PET-OMat-S (machine-learned potential) run on tetragonal perovskite potassium niobium oxide, -1% strain applied along the [100] axis finished: total energy per atom referenced to zero strain = 1.084 meV atom⁻¹, σ_uniaxial (tensile > 0) = -2.348 GPa
PET-OMat-S (machine-learned potential) run on rhombohedral Sc3InN4 (R-3m), +3.6% strain applied along the [1-100] axis finished: total energy per atom referenced to zero strain = 14.16 meV atom⁻¹, σ_uniaxial (tensile > 0) = 10.37 GPa
GGA-PBEsol run on orthorhombic Ca3In2As4 (Pnnm), +1.5% biaxial strain parallel to (010) (remark: doubtful) finished: total energy per atom referenced to zero strain = 3.407 meV atom⁻¹
GGA-PBEsol run on cubic aluminum trifluoride, +0.75% biaxial strain parallel to (111) finished: total energy per atom referenced to zero strain = 0.606 meV atom⁻¹, average in-plane stress (tensile positive) = 1.536 GPa
MACE-MPA-0 (machine-learned potential) run on monoclinic Zr4Cr3N7 (C2/m), -1% strain applied along the [100] axis finished: total energy per atom referenced to zero strain = 1.069 meV atom⁻¹, σ_uniaxial (tensile > 0) = -3.209 GPa
GFN1-xTB (tight binding) run on 10H-carborundum (P3m1), under uniaxial strain of +3.6% in the [1-100] direction, other dimensions fixed finished: total energy per atom referenced to zero strain = 17.37 meV atom⁻¹, σ_uniaxial (tensile > 0) = 13.36 GPa
SevenNet-l3i5 (machine-learned potential) run on RuCo7 (Amm2), +2% uniaxial strain along [010], other dimensions held finished: total energy per atom referenced to zero strain = 4.163 meV atom⁻¹, σ_uniaxial (tensile > 0) = 5.784 GPa
non-SCC DFTB (tight binding) run on SiO2 (P6222), +1% uniaxial strain along [0001] finished: total energy per atom referenced to zero strain = 0.399 meV atom⁻¹, σ_uniaxial (tensile > 0) = 0.994 GPa
SevenNet-0 (machine-learned potential) run on orthorhombic SiGe (Imm2), +2% biaxial strain parallel to (001) finished: total energy per atom referenced to zero strain = 6.747 meV atom⁻¹, average in-plane stress (tensile positive) = 2.430 GPa
DFT-LDA run on MoAsF (R3m), +1.5% uniaxial strain along [1-100] finished: total energy per atom referenced to zero strain = 2.066 meV atom⁻¹, σ_uniaxial (tensile > 0) = 2.862 GPa
PET-MAD-S 1.6 (machine-learned potential) run on orthorhombic In2GaP3 (Imm2), shear strain of +3.38% between the [010] and [100] directions finished: total energy per atom referenced to zero strain = 2.047 meV atom⁻¹, shear stress τ = 0.804 GPa
GGA-PBE run on tetragonal YSc4Al2N7 (I4mm), -2.4% biaxial strain in (100), no Poisson relaxation finished: total energy per atom referenced to zero strain = 20.46 meV atom⁻¹, average in-plane stress (tensile positive) = -12.51 GPa
GGA-PBEsol run on rhombohedral TaCu (R-3m), +2.25% biaxial strain parallel to (0001) (remark: doubtful) finished: total energy per atom referenced to zero strain = 15.74 meV atom⁻¹
GGA-PBEsol run on HfSeTe, free-standing 2D crystal, under an in-plane biaxial strain of +3% finished: total energy per atom referenced to zero strain = 15.56 meV atom⁻¹, average in-plane stress (tensile positive) = 1.856 N/m
PET-OMAD-S (machine-learned potential) run on rhombohedral lithium hexafluoroarsenate(V) (R-3), under uniaxial strain of -3% in the [11-20] direction, other dimensions fixed finished: total energy per atom referenced to zero strain = 1.171 meV atom⁻¹, σ_uniaxial (tensile > 0) = -1.065 GPa
MACE-MPA-0 (machine-learned potential) run on rhombohedral Cr3MnSi4 (R3), -1.6% biaxial strain parallel to (0001) finished: total energy per atom referenced to zero strain = 7.188 meV atom⁻¹, average in-plane stress (tensile positive) = -5.856 GPa
PET-MAD-S 1.6 (machine-learned potential) run on tetragonal Na3V6N11 (P4bm), +2.4% biaxial strain parallel to (100) finished: total energy per atom referenced to zero strain = 4.757 meV atom⁻¹, average in-plane stress (tensile positive) = 2.269 GPa
PET-OMat-S (machine-learned potential) run on PdPtSn2 (Pmn21), +4.5% shear strain between [010] and [100] finished: total energy per atom referenced to zero strain = 8.050 meV atom⁻¹, shear stress τ = 2.859 GPa
SevenNet-0 (machine-learned potential) run on rhombohedral silver chromium disulfide (R3m), +0.75% strain applied along the [1-100] axis finished: total energy per atom referenced to zero strain = 0.202 meV atom⁻¹, σ_uniaxial (tensile > 0) = 0.466 GPa
GGA-PBEsol run on antimony tritelluride, free-standing 2D crystal, uniaxially strained by +1.6% along a shortest lattice vector, transverse dimensions unchanged finished: total energy per atom referenced to zero strain = 1.282 meV atom⁻¹, uniaxial stress (tension positive) = 0.978 N/m
GGA-PBE run on zinc-blende InAs (F-43m), +1% biaxial strain in the (001) plane finished: total energy per atom referenced to zero strain = 0.954 meV atom⁻¹, average in-plane stress (tensile positive) = 0.653 GPa
GGA-PBEsol run on Cu2O (Pn-3m), -1.2% biaxial strain in the (111) plane finished: total energy per atom referenced to zero strain = 0.173 meV atom⁻¹, average in-plane stress (tensile positive) = -0.103 GPa
GGA-PBE run on monoclinic Sr6Ru2ZnO12 (C2/m), +1.5% biaxial strain parallel to (001) finished: total energy per atom referenced to zero strain = 3.291 meV atom⁻¹, average in-plane stress (tensile positive) = 2.597 GPa
r2SCAN+D3(BJ) run on monoclinic HfPtS4 (P2/m), +1.5% biaxial strain parallel to (100) finished: total energy per atom referenced to zero strain = 4.446 meV atom⁻¹, average in-plane stress (tensile positive) = 2.279 GPa